r²SCAN predicts that an O atom (bonded to 2 Ga and 1 Zn; 3.56 Å from the defect) at interstitial H (charge -1; as H on metal; nearest metals Zn at 1.7 Å, In at 1.9 Å, Zn at 2.6 Å, Ga at 2.8 Å and Ga at 3.0 Å) in amorphous InGaZnO4 (cooled at 270 K/ps) (remark: such values missed their lab check; a learned potential made the glass; usually not the lowest form at this charge) has an electric quadrupole coupling constant C_Q of the O-17 nucleus of 5.89 MHz and an electric field gradient asymmetry parameter of 0.68.